formula	case	functional	remark	result
h-BN-like Ga₀.₇₅Sc₀.₂₅N with 8.33% La substitution on the cation sublattice, layers constrained to be planar	cell and ions relaxed to zero stress, single Ga₃₂Sc₁₂La₄N₄₈ SQS cell	HSE06 on r2SCAN+rVV10 geometries	not checked against measurements	energy difference from the wurtzite phase, E − E_wurtzite 260.2 meV per formula unit
Ruddlesden-Popper Sr3Ti2O7 with 2 Hf for Ti in 2 formula units	lowest arrangement found, stress-free, space group Cc	r2SCAN+rVV10	not checked against measurements	computed band-gap energy 2.60 eV